* bare non-crystalline InGaZnO$_{4}$, B atom (bonded to 3 Cl, and to O of the surface) of intact adsorbed BCl3, adsorbed at a surface density of 0.86 × 10¹⁴ per cm²: r²SCAN+rVV10 (remark: one small patch, and a learned potential made the glass; partly dissociated, with a bond stretched by over 18%; at best metastable, as a reacted form is lower) shortest bond length B-Cl 1.77 Å, longest bond length B-Cl 2.07 Å, bond length B-O (to the surface) 1.41 Å, height above the adsorbate-free surface's top heavy atom 0.2 Å
* beta-Si$_{3}$N$_{4}$ (0001) (clean surface), B atom (bonded to 3 Cl, and to N of the surface) of intact adsorbed BCl3, adsorbed at a surface density of 0.67 × 10¹⁴ per cm²: r²SCAN+rVV10 (remark: the surface is metastable, as it has a lower form; at best metastable, as a reacted form is lower) shortest bond length B-Cl 1.88 Å, longest bond length B-Cl 1.89 Å, bond length B-N (to the surface) 1.51 Å, height above the adsorbate-free surface's top heavy atom 1.4 Å